{"compound": "BiHg2ZnI3", "space_group": "No. 6", "method": "r²SCAN", "avg. distance from Hg to its 2 NNs [Å]": 2.823, "avg. distance from Zn to its 2 NNs [Å]": 2.609}